Calculated properties

Within DFT-r2SCAN, Nb2Pd5Pt5 in C2/m is found to have a R at λ = 450 nm of 65 %, a R at λ = 550 nm of 63 %, a R at λ = 633 nm of 63 % and a R at λ = 650 nm of 63 %.
Within DFT-r2SCAN, Mg5TiIr6 in Immm is found to have a main component Vzz of the EFG tensor at Ti of 0.48 ×10²¹ V/m², an EFG asymmetry parameter η at the Ti site of 0.64, an absolute value of the nuclear quadrupole coupling constant of titanium of 2.84 MHz and a highest-frequency Ti NQR line of 0.582 MHz.
Within DFT-r2SCAN, Sr2CaBiO6 in R-3 is found to have an average Bader volume per Sr atom of 17.6 Å^3, an average Bader volume per Ca atom of 11.2 Å^3, an average Bader volume per Bi atom of 12.0 Å^3 and an average Bader volume per O atom of 15.6 Å^3.
TiTa3Ga2C2 in P3m1 was studied in DFT-r2SCAN, where its per-atom electron population of the occupied Ga(4p) states equals 2.2, its DOS-weighted average of E − EF over occupied Ga 4p states equals -3.37 eV, its per-atom electron population of the occupied C(2p) states equals 3.3 and its DOS-weighted average of E − EF over occupied C 2p states equals -4.92 eV.